First-principles data

Ru(0001), with a quarter layer of O in hcp hollows (2×2), surface Ru atom (bonded to O and 9 Ru, and to C and Cr of the adsorbate; 1.0 Å below the adsorbate-free surface's top heavy atom; one of 2 alike) beside reacted Cr(CO)6 (split into C5CrO5 (on Ru) and CO (on Ru)), coverage 0.99 per nm² by r2SCAN ΔSCF on r2SCAN+rVV10 geometries (remark: its lab check passed, but had no case like this; other products may be lower) => core-level Ru 3d5/2 binding energy (from the Fermi level, calibrated to one measured line) 280.06 eV, core-level Ru 3d5/2 binding-energy shift (relative to the substrate's own line) 0.07 eV, initial-state part of the Ru 3d5/2 shift (relative to the substrate's own line) 0.10 eV, final-state (screening) part of the Ru 3d5/2 shift (relative to the substrate's own line) -0.03 eV
native oxide of tungsten, modeled as amorphous WO3 with 4.1 OH per nm², (1,3-cyclohexadiene)(p-cymene)ruthenium adsorbed, 1.46 nm² cell by optB88-vdW//r2SCAN+rVV10 (remark: not checked against measurements; an electron probably moves on adsorption; one patch of a glass that a learned potential made; the adsorbed molecule is an ion) => molecular adsorption energy (negative if bound) -1.47 eV
breithauptite (nickel antimonide) (P63/mmc, hexagonal) by RPBE (remark: not checked against measurements) => electron-phonon coupling constant λ 0.321, transport electron-phonon coupling constant λ_tr (along a) 0.349, transport electron-phonon coupling constant λ_tr (along c) 0.394, logarithmic average phonon energy ω_log 13.0 meV
second transition state in the aqueous cleavage of the Si-O bond of SiF3-OSiH3 (a cluster model of SiO2) by HF with acetic acid, 3 further explicit waters, etchant at 1 mol/L, its parts already together, associative path; at this point: Si-O forms and 2 H transfers by B3LYP-D4/C-PCM => Si-O distance (bond to the leaving group) 1.741 Å, magnitude of the imaginary frequency 731 cm-1, Si-O distance (forming bond) 2.207 Å, angle between the forming bond and the bond to the leaving group 83 degrees
SiBrI2* → SiI2* + Br* on the Si-terminated tetragonal WSi2(112) surface by rev-vdW-DF2 (remark: this method missed its lab check; the saddle has no imaginary mode on a rigid slab) => activation barrier from the adsorbed reactant 0.09 eV
HI on Al-terminated θ-CuAl2(001) with 10.9 preadsorbed F atoms per nm², 1.46 nm² cell by rev-vdW-DF2 (remark: the surface itself rearranges; the layer rearranges into a lower form than its reference; the search may have missed a lower arrangement of the layer; may include a further rebuilding of the surface) => work function change on adsorption 0.26 eV, highest harmonic wavenumber of the adsorbate 2088 cm-1
In-Ga-Zn oxide (amorphous, 2:1:2 metal atomic ratio), O atom (bonded to 2 In and 2 Zn; 3.31 Å from the defect) at an O vacancy (charge +2; the missing O was bonded to 2 In and 2 Zn; nearest metals Zn at 1.8 Å, In at 2.3 Å, Zn at 2.9 Å, In at 2.9 Å and Zn at 3.2 Å) by r2SCAN (remark: not checked against measurements; a learned potential made the glass; without the cell's charged background, about 0.2 eV higher per unit of positive charge; with the core hole its sign may differ) => initial-state O 1s binding-energy shift (relative to its element's mean in the defect-free film) 0.07 eV, initial-state O 1s binding-energy shift (relative to the same atom without the defect) -0.12 eV
the gas-phase reaction W(O)HF3 → WOF2 + HF by transition-state theory on r2SCAN-D4//PBE0-D3(BJ) (remark: not checked against measurements) => log10 of the high-pressure rate constant in s⁻¹ (200 °C) -11.7, log10 of the high-pressure rate constant in s⁻¹ (300 °C) -7.2, log10 of the high-pressure rate constant in s⁻¹ (400 °C) -4.1